Computed values

At the r²SCAN+U level, double perovskite Bi₂FeCrO₆ shows a shear modulus G of 58 GPa and a tensile modulus of 151 GPa.
According to DFT-r2SCAN, CeYPaO6 in Imm2 has a ρ of 7.86 g/cm3, an energy relative to competing phases of 2 meV per atom and a cohesive energy of 7.42 eV per atom.